crystal & symmetry & functional & result \\
\hline
tetragonal ScTc3W2 & P4/mmm, tetragonal & r2SCAN meta-GGA & scandium electric field gradient (Vzz) 0.18 ×10²¹ V/m²; Sc quadrupolar asymmetry parameter ηQ 0.00; Sc quadrupolar coupling magnitude 0.939 MHz; highest NQR transition frequency for Sc 0.201 MHz; tungsten electric field gradient (Vzz) 1.72 ×10²¹ V/m²; W quadrupolar asymmetry parameter ηQ 0.00 \\
orthorhombic dizirconium silicide & Pnma, orthorhombic & r2SCAN meta-GGA & silicon electric field gradient (Vzz) -1.88 ×10²¹ V/m²; Si quadrupolar asymmetry parameter ηQ 0.47 \\
hexagonal AlCu3Y2 & P6_3/mmc, hexagonal & r2SCAN meta-GGA & yttrium electric field gradient (Vzz) 0.34 ×10²¹ V/m²; Y quadrupolar asymmetry parameter ηQ 0.00; copper electric field gradient (Vzz) -0.87 ×10²¹ V/m²; Cu quadrupolar asymmetry parameter ηQ 0.43; Cu quadrupolar coupling magnitude 4.63 MHz; highest NQR transition frequency for Cu 2.38 MHz \\
monoclinic C3Hf4S3Sc2 & C2/c, monoclinic & r2SCAN meta-GGA & scandium electric field gradient (Vzz) -0.38 ×10²¹ V/m²; Sc quadrupolar asymmetry parameter ηQ 0.12; Sc quadrupolar coupling magnitude 2.05 MHz; highest NQR transition frequency for Sc 0.438 MHz \\
olivine-type CaGeMgO4 & - & r2SCAN meta-GGA & calcium electric field gradient (Vzz) 2.43 ×10²¹ V/m²; Ca quadrupolar asymmetry parameter ηQ 0.24; Ca quadrupolar coupling magnitude 2.40 MHz; highest NQR transition frequency for Ca 0.511 MHz; magnesium electric field gradient (Vzz) -0.96 ×10²¹ V/m²; Mg quadrupolar asymmetry parameter ηQ 0.41 \\
Ca2AlRuO6 & P4/mmm & r2SCAN meta-GGA & calcium electric field gradient (Vzz) -1.46 ×10²¹ V/m²; Ca quadrupolar asymmetry parameter ηQ 0.92; Ca quadrupolar coupling magnitude 1.44 MHz; highest NQR transition frequency for Ca 0.280 MHz; aluminum electric field gradient (Vzz) -1.23 ×10²¹ V/m²; Al quadrupolar asymmetry parameter ηQ 0.00 \\
KNaAl2H8 & R-3m & r2SCAN meta-GGA & potassium electric field gradient (Vzz) -0.77 ×10²¹ V/m²; K quadrupolar asymmetry parameter ηQ 0.00; K quadrupolar coupling magnitude 1.13 MHz; highest NQR transition frequency for K 0.563 MHz; sodium electric field gradient (Vzz) -0.62 ×10²¹ V/m²; Na quadrupolar asymmetry parameter ηQ 0.00 \\
orthorhombic C7H8IN & P2_12_12_1, orthorhombic & r2SCAN+rVV10 & nitrogen electric field gradient (Vzz) -8.49 ×10²¹ V/m²; N quadrupolar asymmetry parameter ηQ 0.22; N quadrupolar coupling magnitude 4.19 MHz; highest NQR transition frequency for N 3.38 MHz; iodine electric field gradient (Vzz) 104 ×10²¹ V/m²; I quadrupolar asymmetry parameter ηQ 0.05 \\
BaAu10In & Pmmm & r2SCAN meta-GGA & barium electric field gradient (Vzz) 7.31 ×10²¹ V/m²; Ba quadrupolar asymmetry parameter ηQ 0.69; Ba quadrupolar coupling magnitude 41.7 MHz; highest NQR transition frequency for Ba 22.4 MHz; indium electric field gradient (Vzz) 16.5 ×10²¹ V/m²; In quadrupolar asymmetry parameter ηQ 0.56 \\
C21H14FIO2S & P-1 & r2SCAN+rVV10 & sulfur electric field gradient (Vzz) -20.0 ×10²¹ V/m²; S quadrupolar asymmetry parameter ηQ 0.19; S quadrupolar coupling magnitude 33.6 MHz; highest NQR transition frequency for S 16.9 MHz; iodine electric field gradient (Vzz) 106 ×10²¹ V/m²; I quadrupolar asymmetry parameter ηQ 0.04 \\
monoclinic AsInO6Zn2 & C2/c, monoclinic & r2SCAN meta-GGA & zinc electric field gradient (Vzz) 2.12 ×10²¹ V/m²; Zn quadrupolar asymmetry parameter ηQ 1; Zn quadrupolar coupling magnitude 6.24 MHz; highest NQR transition frequency for Zn 1.65 MHz; indium electric field gradient (Vzz) 10.7 ×10²¹ V/m²; In quadrupolar asymmetry parameter ηQ 0.21 \\
tetragonal Ni4Zn5 & I4/mmm, tetragonal & r2SCAN meta-GGA & nickel electric field gradient (Vzz) 1.06 ×10²¹ V/m²; Ni quadrupolar asymmetry parameter ηQ 0.75; Ni quadrupolar coupling magnitude 4.17 MHz; highest NQR transition frequency for Ni 2.27 MHz \\